compound; system; functional; remark; result
Ta substituting for Ru at the Σ3 (111)[1-10] symmetric tilt grain boundary in CsCl-type RuAl; substituting for Ru 2.6 Å from the boundary plane, one solute atom per 0.62 nm²; r²SCAN; not checked against measurements; segregation energy from a substitutional site in bulk RuAl (negative if bound) -0.34 eV
Cu substituting for Al at the coincidence interface of RuAl(110) with Si-terminated 3C-SiC(111); Al replaced by a solute atom 1.4 Å from the interface, coverage one solute per 1.64 nm², 13 and 20 surface cells matched, relative rotation 16.1°, SiC strained 0.8% and -1.3%; r²SCAN; "not checked against measurements; an idealized interface, with no sites tried inside the SiC; the host has moments that may be an artifact"; segregation energy from a substitutional site in bulk RuAl (negative if bound) -0.91 eV
Mg-for-Al substitution at the coincidence-site-lattice interface of RuAl(110) with O-terminated α-quartz SiO₂(0001); 1 solute per 1.26 nm², 10:6 surface unit cell match, twist angle 0°, SiO₂ strain 1.1% and -1%; RPBE; "not checked against measurements; an idealized interface, with no sites tried inside the SiO2; the partner has distorted; the host has moments that may be an artifact; the interface was relaxed in a higher electronic state"; segregation energy from a substitutional site in bulk RuAl (negative if bound) (most stable site) -2.19 eV